{"formula": "Cu2YGaS4", "sg": "I-4, no. 82", "xc": "MACE-MPA-0 (machine-learned potential)", "polycrystalline shear modulus in the Voigt-Reuss-Hill approximation [GPa]": 11.25, "Young's modulus E in the Hill approximation [GPa]": 31.79, "elastic constant C11 [GPa]": 70.36, "elastic constant C12 [GPa]": 54.53, "elastic constant C13 [GPa]": 55.52, "elastic constant C33 [GPa]": 81.50}
{"formula": "Sc4GeO8", "sg": "C2/m, no. 12", "xc": "DFT-PBEsol", "polycrystalline shear modulus in the Voigt-Reuss-Hill approximation [GPa]": 55.77, "Young's modulus E in the Hill approximation [GPa]": 146.6, "highest phonon frequency at q = 0 for the cell used in the calculation [cm^-1]": 699.8, "ν (Hill average)": 0.314, "longitudinal sound velocity vl (polycrystalline) [km s⁻¹]": 7.084, "aggregate shear-wave velocity VS [km s⁻¹]": 3.686}
{"formula": "Na8Se3S", "sg": "Pm-3m, no. 221", "xc": "PET-OMat-S (machine-learned potential)", "polycrystalline shear modulus in the Voigt-Reuss-Hill approximation [GPa]": 13.10, "Young's modulus E in the Hill approximation [GPa]": 32.81, "highest phonon frequency at q = 0 for the cell used in the calculation [cm^-1]": 219.4, "ΔE_mix vs. Fm-3m Na2Se and Fm-3m Na2S [meV per atom]": 3.000, "ν (Hill average)": 0.252, "longitudinal sound velocity vl (polycrystalline) [km s⁻¹]": 4.044}
{"formula": "Nb3CoMo4", "sg": "P4/mmm, no. 123", "xc": "MACE-MPA-0 (machine-learned potential)", "polycrystalline shear modulus in the Voigt-Reuss-Hill approximation [GPa]": 58.81, "Young's modulus E in the Hill approximation [GPa]": 163.1, "elastic constant C11 [GPa]": 381.7, "elastic constant C12 [GPa]": 172.9, "elastic constant C13 [GPa]": 162.8, "elastic constant C33 [GPa]": 405.9}
{"formula": "Fe5Al4Si", "sg": "P4/mmm, no. 123", "xc": "PET-OMat-S (machine-learned potential)", "polycrystalline shear modulus in the Voigt-Reuss-Hill approximation [GPa]": 94.29, "Young's modulus E in the Hill approximation [GPa]": 240.0, "elastic constant C11 [GPa]": 252.9, "elastic constant C12 [GPa]": 144.5, "elastic constant C13 [GPa]": 134.7, "elastic constant C33 [GPa]": 250.6}
{"formula": "RaSnO3", "sg": "Pm-3m", "xc": "PET-MAD-S 1.6 (machine-learned potential)", "polycrystalline shear modulus in the Voigt-Reuss-Hill approximation [GPa]": 91.46, "Young's modulus E in the Hill approximation [GPa]": 224.7, "elastic constant C11 [GPa]": 252.1, "elastic constant C12 [GPa]": 80.87, "elastic constant C44 [GPa]": 95.58, "ν (Hill average)": 0.229}
{"formula": "TaNiSi", "sg": "P-62m, no. 189", "xc": "MACE-MPA-0 (machine-learned potential)", "polycrystalline shear modulus in the Voigt-Reuss-Hill approximation [GPa]": 102.9, "Young's modulus E in the Hill approximation [GPa]": 265.3, "elastic constant C11 [GPa]": 312.1, "elastic constant C12 [GPa]": 138.9, "elastic constant C13 [GPa]": 172.5, "elastic constant C33 [GPa]": 293.3}
{"formula": "Cs3FBr2", "sg": "P-3m1, no. 164", "xc": "SevenNet-0 (machine-learned potential)", "polycrystalline shear modulus in the Voigt-Reuss-Hill approximation [GPa]": 4.90, "Young's modulus E in the Hill approximation [GPa]": 13.39, "elastic constant C11 [GPa]": 22.85, "elastic constant C12 [GPa]": 16.79, "elastic constant C13 [GPa]": 12.23, "elastic constant C33 [GPa]": 22.73}
{"formula": "Al2NP", "sg": "Pmn21", "xc": "DFT-PBEsol", "polycrystalline shear modulus in the Voigt-Reuss-Hill approximation [GPa]": 50.69, "Young's modulus E in the Hill approximation [GPa]": 133.2, "ν (Hill average)": 0.314, "empirical-model Hv [GPa]": 7.654, "longitudinal sound velocity vl (polycrystalline) [km s⁻¹]": 8.142, "aggregate shear-wave velocity VS [km s⁻¹]": 4.240}
{"formula": "LiScO2 (lithium scandium oxide)", "sg": "I-42d, no. 122", "xc": "MACE-MPA-0 (machine-learned potential)", "polycrystalline shear modulus in the Voigt-Reuss-Hill approximation [GPa]": 29.47, "Young's modulus E in the Hill approximation [GPa]": 77.25, "elastic constant C11 [GPa]": 81.04, "elastic constant C12 [GPa]": 56.23, "elastic constant C13 [GPa]": 58.19, "elastic constant C33 [GPa]": 113.1}
{"formula": "Hg5S2Te3", "sg": "R3m, no. 160", "xc": "PET-OMat-S (machine-learned potential)", "polycrystalline shear modulus in the Voigt-Reuss-Hill approximation [GPa]": 12.74, "Young's modulus E in the Hill approximation [GPa]": 34.31, "elastic constant C11 [GPa]": 58.51, "elastic constant C12 [GPa]": 27.22, "elastic constant C13 [GPa]": 24.32, "elastic constant C33 [GPa]": 66.86}
{"formula": "Ru3WO8", "sg": "Immm", "xc": "SevenNet-l3i5 (machine-learned potential)", "polycrystalline shear modulus in the Voigt-Reuss-Hill approximation [GPa]": 62.63, "Young's modulus E in the Hill approximation [GPa]": 173.7, "ν (Hill average)": 0.386, "longitudinal sound velocity vl (polycrystalline) [km s⁻¹]": 6.671, "aggregate shear-wave velocity VS [km s⁻¹]": 2.871, "Debye temperature (elastic) [K]": 431.6}
{"formula": "In2GaP2As", "sg": "C2, no. 5", "xc": "PET-OMAD-S+D3(BJ) (machine-learned potential)", "polycrystalline shear modulus in the Voigt-Reuss-Hill approximation [GPa]": 31.52, "Young's modulus E in the Hill approximation [GPa]": 82.14, "highest phonon frequency at q = 0 for the cell used in the calculation [cm^-1]": 354.4, "ΔE_mix vs. C222 Ga3P2As and C222 In3P2As [meV per atom]": 7.861, "ν (Hill average)": 0.303, "empirical-model Hv [GPa]": 4.760}
{"formula": "InGa2Zn", "sg": "Pmmm", "xc": "SevenNet-l3i5 (machine-learned potential)", "remark": "doubtful: it relaxed to a cell whose proportions differ from the given one's by over 8%", "polycrystalline shear modulus in the Voigt-Reuss-Hill approximation [GPa]": 4.40, "Young's modulus E in the Hill approximation [GPa]": 12.79, "ν (Hill average)": 0.455, "longitudinal sound velocity vl (polycrystalline) [km s⁻¹]": 2.845, "aggregate shear-wave velocity VS [km s⁻¹]": 0.821, "Debye temperature (elastic) [K]": 102.1}
{"formula": "Zr5RuAl4", "sg": "P4/mmm, no. 123", "xc": "PET-MAD-S 1.6 (machine-learned potential)", "polycrystalline shear modulus in the Voigt-Reuss-Hill approximation [GPa]": 54.28, "Young's modulus E in the Hill approximation [GPa]": 139.6, "elastic constant C11 [GPa]": 185.2, "elastic constant C12 [GPa]": 70.72, "elastic constant C13 [GPa]": 77.41, "elastic constant C33 [GPa]": 157.0}
{"formula": "In3Ga2Al2As7", "sg": "R3m, no. 160", "xc": "PET-OMat-S+D3(BJ) (machine-learned potential)", "polycrystalline shear modulus in the Voigt-Reuss-Hill approximation [GPa]": 29.88, "Young's modulus E in the Hill approximation [GPa]": 77.15, "elastic constant C11 [GPa]": 106.3, "elastic constant C12 [GPa]": 41.29, "elastic constant C13 [GPa]": 34.45, "elastic constant C33 [GPa]": 120.9}
{"formula": "Hf2Sn2Se5S3", "sg": "Cm, no. 8", "xc": "PET-OMat-S+D3(BJ) (machine-learned potential)", "polycrystalline shear modulus in the Voigt-Reuss-Hill approximation [GPa]": 21.17, "Young's modulus E in the Hill approximation [GPa]": 53.17, "highest phonon frequency at q = 0 for the cell used in the calculation [cm^-1]": 308.9, "ΔE_mix vs. P3m1 HfSnS4 and P3m1 HfSnSe4 [meV per atom]": -3.295, "ν (Hill average)": 0.256}
{"formula": "HfVCN", "sg": "P-6m2", "xc": "DFT-PBEsol", "polycrystalline shear modulus in the Voigt-Reuss-Hill approximation [GPa]": 161.1, "Young's modulus E in the Hill approximation [GPa]": 406.5, "elastic constant C11 [GPa]": 517.9, "elastic constant C12 [GPa]": 166.2, "elastic constant C13 [GPa]": 152.1, "elastic constant C33 [GPa]": 580.4}
{"formula": "Al6P5Sb", "sg": "P3m1, no. 156", "xc": "GFN1-xTB (tight binding)", "polycrystalline shear modulus in the Voigt-Reuss-Hill approximation [GPa]": 20.83, "Young's modulus E in the Hill approximation [GPa]": 56.88, "elastic constant C11 [GPa]": 100.8, "elastic constant C12 [GPa]": 70.21, "elastic constant C13 [GPa]": 37.70, "elastic constant C33 [GPa]": 142.9}
{"formula": "Tl3InP2As2", "sg": "C2, no. 5", "xc": "PET-OMAD-S (machine-learned potential)", "polycrystalline shear modulus in the Voigt-Reuss-Hill approximation [GPa]": 25.65, "Young's modulus E in the Hill approximation [GPa]": 65.91, "ν (Hill average)": 0.285, "longitudinal sound velocity vl (polycrystalline) [km s⁻¹]": 3.512, "aggregate shear-wave velocity VS [km s⁻¹]": 1.926, "Debye temperature (elastic) [K]": 210.0}
{"formula": "Cd3Zn5S8", "sg": "P3m1", "xc": "PET-OMat-S (machine-learned potential)", "polycrystalline shear modulus in the Voigt-Reuss-Hill approximation [GPa]": 25.34, "Young's modulus E in the Hill approximation [GPa]": 66.76, "elastic constant C11 [GPa]": 94.01, "elastic constant C12 [GPa]": 45.54, "elastic constant C13 [GPa]": 37.89, "elastic constant C33 [GPa]": 118.9}
{"formula": "TiW2NbSi4", "sg": "Pmm2, no. 25", "xc": "PET-OMat-S (machine-learned potential)", "polycrystalline shear modulus in the Voigt-Reuss-Hill approximation [GPa]": 45.00, "Young's modulus E in the Hill approximation [GPa]": 124.0, "ν (Hill average)": 0.378, "longitudinal sound velocity vl (polycrystalline) [km s⁻¹]": 5.194, "aggregate shear-wave velocity VS [km s⁻¹]": 2.302, "Debye temperature (elastic) [K]": 312.4}
{"formula": "La2Co4AsP3", "sg": "Amm2, no. 38", "xc": "MACE-MPA-0 (machine-learned potential)", "polycrystalline shear modulus in the Voigt-Reuss-Hill approximation [GPa]": 42.13, "Young's modulus E in the Hill approximation [GPa]": 112.0, "ν (Hill average)": 0.329, "longitudinal sound velocity vl (polycrystalline) [km s⁻¹]": 4.880, "aggregate shear-wave velocity VS [km s⁻¹]": 2.465, "Debye temperature (elastic) [K]": 324.4}
{"formula": "MgZn2S2Te", "sg": "Imm2, no. 44", "xc": "PET-OMAD-S (machine-learned potential)", "polycrystalline shear modulus in the Voigt-Reuss-Hill approximation [GPa]": 22.27, "Young's modulus E in the Hill approximation [GPa]": 59.23, "ν (Hill average)": 0.330, "longitudinal sound velocity vl (polycrystalline) [km s⁻¹]": 4.601, "aggregate shear-wave velocity VS [km s⁻¹]": 2.319, "Debye temperature (elastic) [K]": 271.5}
{"formula": "Hg4Se2STe", "sg": "Pm, no. 6", "xc": "DFT-PBEsol", "polycrystalline shear modulus in the Voigt-Reuss-Hill approximation [GPa]": 13.26, "Young's modulus E in the Hill approximation [GPa]": 36.50, "ν (Hill average)": 0.377, "longitudinal sound velocity vl (polycrystalline) [km s⁻¹]": 2.904, "aggregate shear-wave velocity VS [km s⁻¹]": 1.292, "Debye temperature (elastic) [K]": 140.8}
{"formula": "Cr5Pb", "sg": "Cmmm", "xc": "MACE-MPA-0 (machine-learned potential)", "polycrystalline shear modulus in the Voigt-Reuss-Hill approximation [GPa]": 60.36, "Young's modulus E in the Hill approximation [GPa]": 156.2, "ν (Hill average)": 0.294, "longitudinal sound velocity vl (polycrystalline) [km s⁻¹]": 4.734, "aggregate shear-wave velocity VS [km s⁻¹]": 2.558, "Debye temperature (elastic) [K]": 352.5}
{"formula": "Ta2TiWSi4", "sg": "Pmm2, no. 25", "xc": "PET-OMAD-S (machine-learned potential)", "polycrystalline shear modulus in the Voigt-Reuss-Hill approximation [GPa]": 55.67, "Young's modulus E in the Hill approximation [GPa]": 151.6, "ν (Hill average)": 0.361, "longitudinal sound velocity vl (polycrystalline) [km s⁻¹]": 5.132, "aggregate shear-wave velocity VS [km s⁻¹]": 2.390, "Debye temperature (elastic) [K]": 324.6}
{"formula": "ScInN", "sg": "R-3m, no. 166", "xc": "SevenNet-0 (machine-learned potential)", "polycrystalline shear modulus in the Voigt-Reuss-Hill approximation [GPa]": 8.63, "Young's modulus E in the Hill approximation [GPa]": 24.15, "elastic constant C11 [GPa]": 119.2, "elastic constant C12 [GPa]": 92.45, "elastic constant C13 [GPa]": 10.55, "elastic constant C33 [GPa]": 27.91}
{"formula": "Y3AlN", "sg": "Pm-3m", "xc": "PET-OMAD-S (machine-learned potential)", "polycrystalline shear modulus in the Voigt-Reuss-Hill approximation [GPa]": 68.57, "Young's modulus E in the Hill approximation [GPa]": 163.4, "elastic constant C11 [GPa]": 178.7, "elastic constant C12 [GPa]": 43.19, "elastic constant C44 [GPa]": 69.12, "highest phonon frequency at q = 0 for the cell used in the calculation [cm^-1]": 418.9}
{"formula": "In2AlGa3P6", "sg": "P1", "xc": "PET-OMAD-S (machine-learned potential)", "polycrystalline shear modulus in the Voigt-Reuss-Hill approximation [GPa]": 37.18, "Young's modulus E in the Hill approximation [GPa]": 95.53, "highest phonon frequency at q = 0 for the cell used in the calculation [cm^-1]": 423.8, "ΔE_mix vs. Cc InAl2P3 and Cc InGa2P3 [meV per atom]": 1.161, "ν (Hill average)": 0.285, "empirical-model Hv [GPa]": 5.614}
{"formula": "CdSiTeO6", "sg": "P312", "xc": "BEEF-vdW", "polycrystalline shear modulus in the Voigt-Reuss-Hill approximation [GPa]": 58.40, "Young's modulus E in the Hill approximation [GPa]": 151.3, "elastic constant C11 [GPa]": 293.3, "elastic constant C12 [GPa]": 124.5, "elastic constant C13 [GPa]": 57.47}
{"formula": "Ga5AlNP5", "sg": "Cm", "xc": "DFT-PBEsol", "polycrystalline shear modulus in the Voigt-Reuss-Hill approximation [GPa]": 51.75, "Young's modulus E in the Hill approximation [GPa]": 130.5, "highest phonon frequency at q = 0 for the cell used in the calculation [cm^-1]": 534.1, "ν (Hill average)": 0.261, "empirical-model Hv [GPa]": 7.814, "longitudinal sound velocity vl (polycrystalline) [km s⁻¹]": 6.277}